DFT results

r2SCAN+rVV10 gives ScSeBr in No. 160 a net magnetic moment μ of 0.00 μB per atom.
DFT-PBE gives MnFe2SiO6 in No. 2 a net magnetic moment μ of 0.00 μB per atom.
r2SCAN+rVV10 gives Ca2Y2Te5 in No. 166 a net magnetic moment μ of 0.00 μB per atom.
DFT-PBE gives LuCo2Si2 in I4/mmm a net magnetic moment μ of 0.00 μB per atom.
DFT-r2SCAN predicts that lanthanum gallate in No. 140 has a net magnetic moment μ of 0.00 μB per atom.
DFT-r2SCAN predicts that AgSnF8 in No. 15 has a net magnetic moment μ of 0.00 μB per atom.
DFT-r2SCAN predicts that NaCu2SiO4 in No. 121 has a net magnetic moment μ of 0.12 μB per atom.
DFT-r2SCAN gives RbY(CO3)2 in No. 166 a net magnetic moment μ of 0.00 μB per atom.
r2SCAN+U gives AlCrO3 in No. 12 a net magnetic moment μ of 0.00 μB per atom.
r2SCAN+rVV10 predicts that CrMnAs in No. 129 has a net magnetic moment μ of 0.00 μB per atom.
DFT-r2SCAN predicts that Ba2TaO3(BO3) in No. 63 has a net magnetic moment μ of 0.00 μB per atom.
DFT-r2SCAN predicts that K3Mo6O16 in No. 51 (remark: the magnetic order is undecided) has a net magnetic moment μ of 0.00 μB per atom.